First-principles data

(100)-oriented Ni2Fe surface (I4/mmm), slab thickness = 3.8 Å by r2SCAN → density of states within about 0.2 eV of the Fermi level 0.898 states/eV per atom, spin polarisation near the Fermi level -66.09 %, largest spin moment on one atom 3.134 μB